Computed values

## CdO (cadmium oxide) (I4/m), (110) surface, slab thickness = 12.8 Å
PBEsol+D3(BJ) results
surface energy γ: 0.68 J/m^2
lab value: CdO (Fm-3m): mean surface energy 0.5 J/m² (rough surface enthalpy from heat of dissolution of powder, heat of solution calorimetry)